Simulation summary

crystal; space group; case; functional; remark; result
Ta2NbRu3GeSi2; Amm2; -; N12; doubtful: the cell and its end members may not have kept one structure; energy of mixing from Ta3Ru3GeSi2 and Nb3Ru3GeSi2 in the P-62m structure -1.506 meV/atom
monoclinic Mg-In compound MgIn2; C2/c; -; DFT (r2SCAN); -; volume 23.8 Å³ per atom
monoclinic LiCoPO4; C2/c; neutral cobalt antisite on the lithium site, 42-atom simulation cell; r2SCAN50; -; "theoretical gap between filled and empty levels 6.113 eV; net spin moment of the cell 20 μB; largest spin moment on one atom 2.779 μB"
NiAs-type AlAs; P63/mmc; Ge substituting for As, 1 in 36; optPBE-vdW; doubtful: it includes the strain energy of another functional's geometry; substitution energy 0.99 eV
monoclinic K2YSbS4; P2/m; neutral copper at an interstitial site, 32-atom simulation cell; r2SCAN+D3(BJ); -; "net spin moment of the cell 1 μB; largest spin moment on one atom 0.201 μB"
Al3B5N5P3; Cm; neutral Al vacancy (site 3 of 3), 32-atom cell; DD-PBE0; -; "theoretical widest gap near the Fermi level 0.837 eV; theoretical gap between filled and empty levels 0.000 eV"
ScCo; Pm-3m; (110) surface, 13.0 Å film; DFT (PBEsol); doubtful; surface energy 2.01 J/m²
monoclinic ScGe2Sb3Te8; Cm; isolated sheet, 1 layer thick; HSE12; doubtful; ionization energy 4.72 eV
monoclinic ordered Hg0.5Zn0.5Se0.5Te0.5; Pm; neutral vacant tellurium site (next to 3 Hg and 1 Zn), 24-atom supercell, elemental reference states; PET-OMat-S (machine-learned potential); -; formation energy 1.18 eV
orthorhombic CrSCl; Pmmn; -; rVV10; -; "theoretical widest gap near the Fermi level 0.446 eV; theoretical gap between filled and empty levels 0.446 eV"
orthorhombic Ti2Si3 (titanium silicide); Fmmm; titanium-site zirconium (11-fold site), site fraction 1/12; DFT (r2SCAN); -; substitution energy -0.47 eV
double perovskite Ca2MgWO6; -; (0 1 0) surface plane, film thickness 8.3 Å; DFT (PBEsol); -; theoretical smallest direct gap 2.148 eV
hexagonal La5Sn3I (lanthanum tin iodide); P63/mcm; iodine-site selenium, site fraction 1/4; DFT (r2SCAN); -; substitution energy -1.72 eV
tetragonal Cu2ZnSnS4 (copper zinc tin sulfide); I-4; zinc-site tellurium, site fraction 1/4; DFT (r2SCAN); -; substitution energy 3.87 eV
Ca3Mg2In3; Immm; (010) surface, 12.3 Å film; DFT (LDA); -; work function 2.70 eV
orthorhombic ordered Cd0.5Zn0.5S; Pmc21; (0 1 0) surface plane, film thickness 6.9 Å; HISS; -; theoretical smallest direct gap 3.489 eV
tetragonal Cr-Pt-Ni compound CrPt2Ni; P4/mmm; chromium-site tungsten, 12.5% W doping; DFT (r2SCAN); -; "density of states within about 0.4 eV of the Fermi level 0.897 states/eV per atom; spin polarisation near the Fermi level 25.40 %; net spin moment of the cell 27.76 μB; largest spin moment on one atom 3.184 μB"
monoclinic SbSe2; C2/m; isolated sheet, 1 layer thick; rev-vdW-DF2; -; electron effective mass 0.32 electron masses
Mo3Ru5; P-6m2; (11-20) surface, 6.8 Å film; hybrid DFT (HSE06); -; density of states within about 0.2 eV of the Fermi level 0.752 states/eV per atom
monoclinic InSb5Se4Te5; Cm; -; r2SCAN+D3(BJ); -; volume 30.3 Å³ per atom
Heusler TiCu2Al; -; aluminum-site manganese, site fraction 1/8; DFT (r2SCAN); -; "density of states within about 0.4 eV of the Fermi level 0.409 states/eV per atom; spin polarisation near the Fermi level -10.08 %; net spin moment of the cell 4.394 μB; largest spin moment on one atom 3.922 μB"
monoclinic Zr-Ga-Al compound ZrGa2Al3; C2/c; (0 0 1) surface plane, film thickness 7.8 Å; hybrid DFT (HSE06); -; work function 4.15 eV
monoclinic Ti2HgBr4 (titanium mercury bromide); C2/m; (0 1 0) surface plane, film thickness 5.2 Å; HISS; -; theoretical smallest direct gap 1.940 eV
Pb3Se2Te; P2/m; neutral Te vacancy, 24-atom cell, from the pure elements; PET-MAD-S 1.6 (machine-learned potential); -; formation energy 2.21 eV